DFT results

[rev-vdW-DF2] TiSnPtSe6 [P3m1], +3.6% biaxial strain in the (0001) plane: density of states within about 0.2 eV of the Fermi level = 0.339 states/eV per atom, energy relative to the unstrained cell = 23.57 meV/atom, mean in-plane stress, positive in tension = 4.198 GPa
[HSE06] VAu [P4/mmm], constrained to the VPt lattice: density of states within about 0.2 eV of the Fermi level = 0.598 states/eV per atom, mean Fermi velocity = 4.763 10⁵ m/s
[r²SCAN] Al3NPSb [P3m1] (remark: doubtful): density of states within about 0.2 eV of the Fermi level = 0.172 states/eV per atom, Drude plasma energy (along c) = 1.874 eV
[MGGAC] W2CuPd3 [Pmm2], constrained to the W2PtPd3 lattice: density of states within about 0.2 eV of the Fermi level = 0.559 states/eV per atom
[optB88-vdW] TaMo [Imma]: density of states within about 0.2 eV of the Fermi level = 0.583 states/eV per atom, mean Fermi velocity = 6.297 10⁵ m/s
[HSE06] PtAl6Ge2 [P-62m]: density of states within about 0.2 eV of the Fermi level = 0.225 states/eV per atom
[SCAN] TaNi2Cu [Pmmm], constrained to the TaPt2Cu lattice: density of states within about 0.2 eV of the Fermi level = 0.796 states/eV per atom, mean Fermi velocity = 3.472 10⁵ m/s
[LDA] SnSi2 [Imma], (001) plane strained biaxially by -0.75%: density of states within about 0.2 eV of the Fermi level = 0.127 states/eV per atom
[LDA] LaTaSi3 [P6_3/mmc]: density of states within about 0.2 eV of the Fermi level = 0.434 states/eV per atom
[HSE06] TiCr5 [C2/m], (010) plane strained biaxially by -1.6%: density of states within about 0.2 eV of the Fermi level = 0.458 states/eV per atom, energy relative to the unstrained cell = 6.164 meV/atom, mean in-plane stress, positive in tension = -5.773 GPa
[HISS] RuIrGa2 [Fm-3m]: density of states within about 0.2 eV of the Fermi level = 0.170 states/eV per atom
[AM05] BaSrMg [F-43m], constrained to the BaSrIn lattice: density of states within about 0.2 eV of the Fermi level = 1.557 states/eV per atom, mean Fermi velocity = 2.770 10⁵ m/s
[LDA] RuCu2Al [F-43m]: density of states within about 0.2 eV of the Fermi level = 0.357 states/eV per atom, mean Fermi velocity = 5.201 10⁵ m/s
[MS1] VMo2CrO6 [R3]: density of states within about 0.2 eV of the Fermi level = 0.436 states/eV per atom
[mBEEF] ZrNbRe2 [P4/mmm], [100], [001] shear strain component = +2.25%: density of states within about 0.2 eV of the Fermi level = 0.561 states/eV per atom, mean Fermi velocity = 5.643 10⁵ m/s, energy relative to the unstrained cell = 2.495 meV/atom, shear stress = 2.203 GPa
[AM05] Pd5In [P-62m]: density of states within about 0.2 eV of the Fermi level = 0.782 states/eV per atom